| formula | symmetry | theory | remark | formation energy [eV/atom] |
|---|---|---|---|---|
| LiMg₂Zn | Fm3̄m | vdW-DF-C09 | - | -0.11 |
| Pb2BiSbS6 | C2/m | RPBE | - | -0.27 |
| AuBiF₄ | Cmmm | r2SCAN | - | -1.67 |
| WMoS₂Se₂ | Pm | r²SCAN+rVV10 | doubtful: it includes the strain energy of another functional's geometry | -0.85 |